Computed values

At the hybrid DFT (HSE06) level, W replacing Hf complexed with Zr replacing Hf in monoclinic HfO<sub>2</sub> (charge +1, spin 1/2, about C1 symmetry, nucleus: Hf with 7 O at 2.04 to 2.28 Å, 3.41 Å from the atom with the most spin) (remark: hardly checked against measurements for such a metal; the isotropic part lacks core polarization) shows an isotropic component of the ¹⁷⁷Hf hyperfine tensor of 7.45 MHz and a dipolar ¹⁷⁷Hf hyperfine coupling constant T (A∥ = a<sub>iso</sub> + 2T) of 0.66 MHz.